First-principles data

[HISS] Cr2CoAl3 (P4/mmm) (remark: not the ground state; doubtful: it relaxed to a cell whose proportions differ from the given one's by over 8%): N(E) within ~0.2 eV of EF = 0.202 states/eV per atom, spin polarisation in the vicinity of the Fermi level = 37.17 %, GH = 77.57 GPa, VRH-averaged elastic modulus E = 188.7 GPa, c11 = 215.1 GPa, c12 = 59.49 GPa
[optB88-vdW] Nb4VCrC2N4 (Cm), +3% biaxial strain in (100), no Poisson relaxation: N(E) within ~0.4 eV of EF = 0.433 states/eV per atom